* trigonal Al₄V₂O₉ (P3̄c1, #165): DFT-HSE06 net spin moment 0.0 μ_B/atom
* cubic ordered Mg₀.₅Zn₀.₅O (Fd3̄m, #227): G0W0 with spin-orbit coupling theoretical band gap Eg 5.4 eV; vs experimental value: Mg0.5Zn0.5O (alloy): band gap = 4.5 eV (film)
* cubic Sc₁₇Co₁₅ (Fm3̄m, #225), neutral Va_Sc: DFT-r2SCAN ΔM_tot per vacancy 3.97 Bohr magnetons
* tetragonal CsSi (P4₂/nmc, #137): r2SCAN+rVV10 ΔEf -0.2 eV atom⁻¹
* Hf2N2Te (I4/mmm), (001) surface: DFT-PBEsol work function Φ 4.7 eV
* rhombohedral Ca₃Al₂As₂Se₂ (R3̄m, #166): r2SCAN+rVV10 shear modulus μ 41 GPa, Young's modulus (Y) 100 GPa
* cubic Y₂Pt₃Ga₃ (Im3̄m, #229): DFT-r2SCAN volume 20 Å³ per atom
* rhombohedral LiAsTeO₆ (R3, #146): DFT-r2SCAN calculated density 5.68 g/cm^3, decomposition energy ΔEd (compound minus competing phases) 107 meV atom⁻¹, energy of cohesion 3.91 eV atom⁻¹
* Sc2HfC3 (Immm): DFT-r2SCAN net spin moment 0.0 μ_B/atom
* Ca2Cu6Pt7AuO24 (P-1): r2SCAN+U (remark: the magnetic order is undecided) net spin moment 0.0 μ_B/atom
* NbO2(NO3) (P-1): DFT-HSE06 theoretical minimum direct band gap 4.44 eV, theoretical band gap with SOC 3.88 eV
* RhB (Pnma): DFT-r2SCAN net spin moment 0.0 μ_B/atom
* CuCdScS3 (R3m): DFT-r2SCAN ΔEf -1.2 eV atom⁻¹
* monoclinic SrSO₄ (P2₁/c, #14): DFT-HSE06 theoretical band gap Eg 8.0 eV
* tetragonal HfGeO₄ (I4₁/amd, #141): DFT-r2SCAN electron polaron level depth (E_CBM − ε_pol) 2.35 eV, self-trapping energy EST for electrons 0.37 eV, EST (electron localised on a metal or metalloid) 0.37 eV
* tetragonal SrNdAlGeO₆ (P4/n, #85): DFT-HSE06 (remark: 4f levels left out) theoretical band gap Eg 5.4 eV
* triclinic La₂B₄O₉ (P1̄, #2): DFT-HSE06 theoretical minimum direct band gap 6.97 eV
* GeS2 (R-3m), (01-15) surface: r2SCAN+rVV10 surface energy γ 0.2 J/m2
* rhombohedral Ru₄PoTe₇ (R3, #146): the study of doping limits (r2SCAN+rVV10, against HSE06's band edges) lowest Fermi level attainable by p-type doping, referenced to the VBM -0.20 eV, n-type Fermi-level pinning position below the conduction band edge -1.45 eV
* tetragonal LiPaO₃ (I4₁/amd, #141): r2SCAN+rVV10 calculated density 8.45 g/cm^3, decomposition energy ΔEd (compound minus competing phases) -34 meV atom⁻¹, energy of cohesion 6.85 eV atom⁻¹
* Co8OsO4(SO4)7 (Pm): r2SCAN+U bulk elastic modulus 78 GPa
* hexagonal Ta₄BeB₇ (P6₃/mmc, #194): DFT-r2SCAN bulk elastic modulus 302 GPa
* gamma-Mg₂GeO₄, ion: H, by: interstitial, directions: 1: r2SCAN (on a learned potential's structures, which DFT didn't relax again where its forces were small, with any size correction from that potential's own relaxations) diffusion barrier of interstitial hydrogen along the most favourable path 0.21 eV
* trigonal GaAl₂Se₃ (P3̄1m, #162): r2SCAN+rVV10 ΔEf -0.8 eV atom⁻¹